First-principles data

KAgS (space group P4/nmm) by HSEsol -> calculated band gap 1.6 eV